{"formula": "trigonal AlAsGaN", "sg": "No. 156", "xc": "PBEsol", "lattice parameter a [Å]": 3.563, "c-axis lattice parameter [Å]": 11.80}
{"formula": "(110)-oriented zinc-blende GeSi surface", "case": "H-terminated 11.7 Å slab", "xc": "PBEsol", "computed band gap Eg [eV]": 0.88, "measured": "Si0.5Ge0.5 (alloy, amorphous): optical gap 1.43 eV (film, hydrogenated a-Si,Ge:H, about 50 at.% Ge, magnetron sputtered, Tauc plot)"}
{"formula": "(100)-oriented orthorhombic GePt2Si surface", "sg": "No. 31", "case": "slab thickness = 7.3 Å", "xc": "LDA", "remark": "doubtful: it includes the strain energy of another functional's geometry", "specific surface energy [J/m2]": 1.63}
{"formula": "wurtzite InN", "case": "substitutional C on the N site (C_N), x_C = 25%", "xc": "PBE", "lattice parameter a [Å]": 3.577, "c-axis lattice parameter [Å]": 5.917, "average of the 4 shortest interatomic distances from the doping site [Å]": 2.231, "volume change per atom [%]": 1.861}
{"formula": "(110)-oriented tetragonal C2TiZr surface", "sg": "No. 123", "case": "slab thickness = 15.9 Å", "xc": "PW91", "density of states N(E) averaged over approximately EF ± 0.2 eV [states/eV per atom]": 0.164}
{"formula": "LiAg", "case": "(110) film, about 11 Å thick, with Zn for the outermost Li", "xc": "PBEsol", "density of states N(E) averaged over approximately EF ± 0.2 eV [states/eV per atom]": 0.354}
{"formula": "tetragonal AlAs2Ga2P", "sg": "No. 119", "xc": "PBE0@PBE", "computed band gap Eg [eV]": 2.46}
{"formula": "ZrHfO4", "sg": "P21/m", "case": "(010) surface, 5.2 Å film", "xc": "HSE06@PBE", "ionization potential [eV]": 6.57}
{"formula": "(11-20)-oriented trigonal InN3ScY surface", "sg": "No. 156", "case": "slab thickness = 8.3 Å", "xc": "PBEsol", "ionization potential [eV]": 3.61}
{"formula": "tetragonal AsIn2Sb", "sg": "No. 115", "xc": "PET-OMat-S+D3(BJ) (machine-learned potential)", "highest Gamma-point phonon wavenumber of the calculated cell [cm-1]": 197.6, "E_mix (ref. InSb and InAs, both F-43m) [meV atom⁻¹]": 15.74}
{"formula": "Li2SiO3", "sg": "Cmc21", "case": "(110) surface, 9.2 Å film", "xc": "PBE+D3(BJ)", "computed band gap Eg [eV]": 4.37}
{"formula": "(10-10)-oriented 2H-Au surface", "case": "slab thickness = 10.1 Å", "xc": "EAM (force field)", "specific surface energy [J/m2]": 1.26, "measured": "Au (Fm-3m): mean surface energy 1.41 J/m² (at melting point, in vacuum, zero creep)"}
{"formula": "NaScZn4N4", "sg": "P2/m", "case": "(100) surface, 5.8 Å film", "xc": "PBE", "remark": "doubtful: it includes the strain energy of another functional's geometry", "specific surface energy [J/m2]": 0.81}
{"formula": "monoclinic Hf3S6Se2Zr", "sg": "No. 8", "case": "neutral antisite S on the Se sublattice (S_Se) (site 2 of 2), 24 atoms/cell", "xc": "HSE06@PBE", "computed maximum gap around the Fermi energy [eV]": 1.466, "computed E_LUMO − E_HOMO [eV]": 1.466}
{"formula": "orthorhombic BaP2Pd2", "sg": "No. 69", "case": "substitutional As on the P site (As_P) (4-fold site), substituted fraction x = 1/12", "xc": "rev-vdW-DF2", "density of states N(E) averaged over approximately EF ± 0.4 eV [states/eV per atom]": 0.386}
{"formula": "(11-20)-oriented rhombohedral BaF6Ge surface", "sg": "No. 166", "case": "slab thickness = 3.7 Å", "xc": "HSE06@PBE", "computed band gap Eg [eV]": 8.15}
{"formula": "(111)-oriented L12 Pt3Sc surface", "case": "slab thickness = 9.2 Å", "xc": "PBE", "mean nearest-neighbour (NN) spacing [Å]": 2.784, "slab thickness between the outermost nuclei [Å]": 6.949, "shortest interatomic distance d_min [Å]": 2.747}
{"formula": "trigonal AlAs6Ga3In2", "sg": "No. 157", "xc": "PBEsol", "highest Gamma-point phonon wavenumber of the calculated cell [cm-1]": 356.0, "E_mix (ref. InGaAs2 and AlGaAs2, both P3m1) [meV atom⁻¹]": -4.113}
{"formula": "TaSiAs", "sg": "P4/nmm", "case": "(100) surface, 3.5 Å film", "xc": "PBEsol", "mean nearest-neighbour (NN) spacing [Å]": 2.468, "slab thickness between the outermost nuclei [Å]": 3.170, "shortest interatomic distance d_min [Å]": 2.344}
{"formula": "AlCl3", "sg": "C2/m", "case": "sheet, 3 layers", "xc": "PBE+D3(BJ)", "computed lowest direct band-gap energy E_dir [eV]": 5.301}
{"formula": "(110)-oriented rock-salt PbS surface", "case": "slab thickness = 8.5 Å", "xc": "rSCAN", "computed lowest direct band-gap energy E_dir [eV]": 1.724, "measured": "bulk PbS (rocksalt, Fm-3m): smallest direct gap 0.41 eV (300 K)"}
{"formula": "In3Ga3TeSe5", "sg": "Pm", "xc": "TPSS", "computed band gap Eg [eV]": 0.00}
{"formula": "RhCo", "case": "(001) film, about 8 Å thick ({10-11} on the underlying hexagonal axes)", "xc": "PBE", "net magnetization [μ_B/atom]": 1.26}
{"formula": "trigonal LaO3Y", "sg": "No. 156", "case": "substitutional N on the O site (N_O) (site 7 of 9), x_N = 3.7%", "xc": "PBEsol", "remark": "doubtful", "total spin moment per cell [Bohr magnetons]": 1, "largest on-site spin moment [Bohr magnetons]": 0.499}